formula; symmetry; case; functional; result
In3Ga5Te4Se4; Pm; I substituting for Se (site 4 of 4), 1 in 8; HSE06+D3(BJ); "calculated largest gap near E_F 1.046 eV; calculated energy separation between the highest filled and lowest empty states 0.000 eV"
Cr3Cu2S8Sb; R-3m; neutral S self-interstitial (S_i), 28-atom cell, from the pure elements; DFT (PBEsol); formation energy 1.94 eV